First-principles data

monoclinic HfO₂, substitutional yttrium on the hafnium site adjacent to the copper interstitial (Y(Hf)–Cuᵢ), charge -1, spin 1/2, about C1 symmetry, nucleus: Hf with 7 O at 2.08 to 2.27 Å and 1 Cu at 2.70 Å, 2.7 Å from the atom with the most spin by HSE (remark: hardly checked against measurements for such a metal; this charge is never the stable one; the orbital term is left out, and may be large; the isotropic part lacks core polarization) => ¹⁷⁷Hf principal hyperfine coupling constant (smallest in magnitude) -4.11 MHz, intermediate-magnitude principal value of the ¹⁷⁷Hf hyperfine tensor -6.67 MHz, hafnium-177 hyperfine interaction tensor eigenvalue farthest from zero 7.38 MHz